MACE-MPA-0 (machine-learned potential) predicts that GdSc3O6 (space group Cm) has a Voigt–Reuss–Hill shear modulus of 37.68 GPa and an E_VRH of 101.6 GPa.

MACE-MPA-0 (machine-learned potential) gives orthorhombic SnHfO4 (space group Cmmm, No. 65) a Voigt–Reuss–Hill shear modulus of 92.77 GPa and an E_VRH of 238.8 GPa.

Tersoff (force field) predicts that WZ GaAs has a Voigt–Reuss–Hill shear modulus of 39.21 GPa, an E_VRH of 99.88 GPa, an elastic constant C11 of 126.8 GPa, an elastic constant C12 of 46.47 GPa, an elastic constant C13 of 47.43 GPa and an elastic constant C33 of 125.9 GPa. As measured, GaAs (F-43m) has a shear modulus of 48.7 GPa and a Young's modulus of 116 GPa.

MACE-MPA-0+D3(BJ) (machine-learned potential) predicts that trigonal SnSi7C8 (space group P3m1, No. 156) has a Voigt–Reuss–Hill shear modulus of 142.5 GPa, an E_VRH of 349.7 GPa, an elastic constant C11 of 420.1 GPa, an elastic constant C12 of 129.8 GPa, an elastic constant C13 of 78.80 GPa and an elastic constant C33 of 509.6 GPa.

PET-OMat-S (machine-learned potential) predicts that orthorhombic ZnMnTe2 (space group Pmmm, No. 47) has a Voigt–Reuss–Hill shear modulus of 24.10 GPa, an E_VRH of 62.60 GPa, a frequency of the highest optical mode at Γ in the computed cell of 161.5 cm^-1, a polycrystalline Poisson's ratio ν (Hill average) of 0.299, a speed of sound (longitudinal, polycrystalline) of 3.612 km/s and a transverse acoustic velocity vT in polycrystalline form of 1.935 km/s.

SevenNet-l3i5 (machine-learned potential) gives bcc Fe (space group Im-3m) a Voigt–Reuss–Hill shear modulus of 56.68 GPa, an E_VRH of 143.7 GPa, an elastic constant C11 of 134.7 GPa, an elastic constant C12 of 87.28 GPa, an elastic constant C44 of 100.2 GPa and a polycrystalline Poisson's ratio ν (Hill average) of 0.268. In experiments on Fe (Im-3m), the shear modulus is 82 GPa (polycrystal, electrolytic), the Young's modulus is 210 GPa (99% Fe), the C11 is 237 GPa (bcc, 250 K), the C12 is 141 GPa (α, single crystal), the C44 is 117 GPa (single crystal, 298 K) and the Poisson's ratio is 0.28 (α, 293 K).

SevenNet-l3i5 (machine-learned potential) gives orthorhombic InGa2Al2P5 (space group Imm2, No. 44) a Voigt–Reuss–Hill shear modulus of 39.04 GPa and an E_VRH of 98.98 GPa.

SevenNet-0 (machine-learned potential) gives rhombohedral HfZr4C2O3 (space group R-3m, No. 166) a Voigt–Reuss–Hill shear modulus of 43.33 GPa, an E_VRH of 121.2 GPa, an elastic constant C11 of 305.2 GPa, an elastic constant C12 of 185.7 GPa, an elastic constant C13 of 149.5 GPa and an elastic constant C33 of 235.7 GPa.

EAM (force field) gives tetragonal CoCu (space group P4/nmm, No. 129) a Voigt–Reuss–Hill shear modulus of 57.01 GPa, an E_VRH of 150.0 GPa, an elastic constant C11 of 242.3 GPa, an elastic constant C12 of 56.02 GPa, an elastic constant C13 of 113.9 GPa and an elastic constant C33 of 170.7 GPa.

MACE-MPA-0 (machine-learned potential) gives trigonal HgMnSSe (space group P3m1, No. 156) (remark: not the ground state) a Voigt–Reuss–Hill shear modulus of 10.40 GPa, an E_VRH of 28.91 GPa, an elastic constant C11 of 55.88 GPa, an elastic constant C12 of 38.50 GPa, an elastic constant C13 of 32.47 GPa and an elastic constant C33 of 74.46 GPa.

PET-OMat-S (machine-learned potential) predicts that orthorhombic Pd5CoSi2Ge (space group Amm2, No. 38) has a Voigt–Reuss–Hill shear modulus of 45.74 GPa and an E_VRH of 125.2 GPa.

EAM (force field) predicts that hexagonal AgCuAl2 (space group P-6m2, No. 187) (remark: doubtful: it relaxed to a cell whose proportions differ from the given one's by over 8%) has a Voigt–Reuss–Hill shear modulus of 29.17 GPa, an E_VRH of 79.97 GPa, an elastic constant C11 of 168.0 GPa, an elastic constant C12 of 99.43 GPa, an elastic constant C13 of 71.22 GPa and an elastic constant C33 of 128.3 GPa.

SevenNet-0 (machine-learned potential) gives rhombohedral Co4NiSi10 (space group R-3m, No. 166) a Voigt–Reuss–Hill shear modulus of 14.49 GPa, an E_VRH of 42.15 GPa, an elastic constant C11 of 181.3 GPa, an elastic constant C12 of 142.8 GPa, an elastic constant C13 of 135.8 GPa and an elastic constant C33 of 190.2 GPa.

PET-MAD-S 1.6 (machine-learned potential) predicts that orthorhombic Ta2W3MoN6 (space group Amm2, No. 38) has a Voigt–Reuss–Hill shear modulus of 128.9 GPa, an E_VRH of 337.1 GPa, a polycrystalline Poisson's ratio ν (Hill average) of 0.308, a speed of sound (longitudinal, polycrystalline) of 5.635 km/s, a transverse acoustic velocity vT in polycrystalline form of 2.967 km/s and a Debye characteristic temperature from elastic data of 453.4 K.

MACE-MPA-0 (machine-learned potential) gives tetragonal CuBiO2 (space group P4mm, No. 99) a Voigt–Reuss–Hill shear modulus of 20.89 GPa, an E_VRH of 54.90 GPa, an elastic constant C11 of 146.6 GPa, an elastic constant C12 of 90.64 GPa, an elastic constant C13 of 22.55 GPa and an elastic constant C33 of 33.00 GPa.

rev-vdW-DF2 predicts that 1T-SnSe2 (space group P-3m1) has a Voigt–Reuss–Hill shear modulus of 17.53 GPa, an E_VRH of 44.51 GPa, an elastic constant C11 of 95.34 GPa, an elastic constant C12 of 26.42 GPa and an elastic constant C13 of 18.56 GPa.